Computed values

Cd5S2SeTe2 (I-4m2), under uniaxial strain of +1.2% in the [001] direction by Stillinger-Weber (force field) → atomic volume 29 Å^3/atom
strontium boride (Pm-3m), under uniaxial strain of -0.8% in the [110] direction by PET-OMAD-S (machine-learned potential) → strain-induced change in total energy 0.538 meV/atom, uniaxial stress (tension positive) -2.013 GPa